DFT results

PET-OMAD-S (machine-learned potential) run on tetragonal BaIn3Bi [#107], (1 0 0) surface, 9.8 Å film (remark: doubtful: the cells may differ in a second way, such as a distortion that only some of them made, so their differences needn't come from the stated change) finished: E_surf = 0.40 J/m2